Calculations on a $\mathrm{Bi_{Sb}}$ center in rhombohedral Sb$_2$Te$_3$ (space group R$\bar{3}$m) with HSE06 hybrid DFT (remark: this method missed its lab check) yield an only stable charge state q of 0.00 e.
With r2SCAN with HSE06 band edges, we obtain for a $\mathrm{Si_{Sn}}$ center in Zn$_2$SnO$_4$ (space group P4$_1$22) (remark: a further charge may be stable) an only stable charge state q of 0.00 e.
With r2SCAN+rVV10 with HSE06 band edges, we obtain for a $\mathrm{Se_{Te}}$ center in Bi$_3$SbTe$_6$ (space group R$\bar{3}$m) (ordered alloy, Wyckoff position 3a, coordinated by 6 Bi at an average distance of 3.26 Å) (remark: this method missed its lab check) an only stable charge state q of 0.00 e.
With r2SCAN with HSE06 band edges, we obtain for a $\mathrm{K_{i}}$ center in Zn$_4$SeS$_3$ (space group P$\bar{4}$3m) (atomically ordered alloy) (remark: a lower state may be missing; the carriers may be the host's own; a further charge may be stable) an only stable charge state q of 1 e.
With r2SCAN with HSE06 band edges, we obtain for a $\mathrm{Sc_{Al}}$ center in GaAl$_3$P$_4$ (space group P$\bar{4}$3m) (atomically ordered alloy) an only stable charge state q of 0.00 e.
Calculations on O on Se's site in Ge4SeS3 (space group P-1) (an ordered alloy) with HSE06 hybrid DFT yield an only stable charge state q of 0.00 e.
With DD-RSH-CAM, we obtain for Be on Mg's site in MgZn7Se8 (space group F-43m) (an ordered alloy) an only stable charge state q of 0.00 e.
Calculations on a $\mathrm{Se_{S}}$ center in zinc-blende ZnS with DD-RSH-CAM yield an only stable charge state q of 0.00 e.